Calculated properties

Rb4K4Se3S in Pm / DFT-HSE06 / mean distance from S to its 9 nearest neighbours: 3.427 Å / mean distance from Se to its 9 nearest neighbours: 3.481 Å
Rb4K4SeS3 in Pm, monoclinic / DFT-HSE06 / mean distance from S to its 9 nearest neighbours: 3.392 Å / mean distance from Se to its 9 nearest neighbours: 3.448 Å